{"compound": "hexagonal 4H-SiC(0001) with one OH per top-layer Si", "system": "ordered monolayer of the aminosilane C15H35NSi (O-H* + R-SiMe2(NMe2) → O-SiMe2R* + HNMe2, R = undecyl), 2.44 molecules per square nanometre, with 1 in the computational cell", "method": "r2SCAN+rVV10 on rev-vdW-DF2 geometries", "remark": "not checked against measurements; on the hexagonally stacked one of this polytype's two terraces", "reaction energy per molecule (from the uncoated surface and the gas, negative if favourable) [eV]": -0.91}
{"compound": "clean Ag(111)", "system": "ordered monolayer of the phosphonic acid C11H25O3P (R-PO(OH)2 → RPO3H* + ½ H2, R = undecyl), 3.47 molecules per square nanometre, with 1 in the computational cell", "method": "BEEF-vdW on rev-vdW-DF2 geometries", "remark": "not checked against measurements", "reaction energy per molecule (from the uncoated surface and the gas, negative if favourable) [eV]": -1.40, "work function of the uncoated surface [eV]": 4.68}
{"compound": "bare NiAl(110)", "system": "ordered monolayer of the carboxylic acid C5H10O2 (R-COOH → RCOO* + ½ H2, R = butyl), 3.46 molecules per nm², 2 per cell", "method": "rev-vdW-DF2", "remark": "not checked against measurements", "reaction energy per molecule (from the uncoated surface and the gas, negative if favourable) [eV]": -1.75, "reaction energy per area (from the uncoated surface and the gas, negative if favourable) [eV/nm²]": -6.0, "work function of the uncoated surface [eV]": 4.89}
{"compound": "clean monoclinic ZrO2(-111)", "system": "ordered monolayer of the carboxylic acid C13H23F3O2 (R-COOH → RCOO* + H*, R = 12,12,12-trifluorododecyl, H* on a surface anion), 2.25 molecules per square nanometre, with 1 in the computational cell", "method": "optB88-vdW on rev-vdW-DF2 geometries", "remark": "not checked against measurements", "reaction energy per molecule (from the uncoated surface and the gas, negative if favourable) [eV]": -3.76}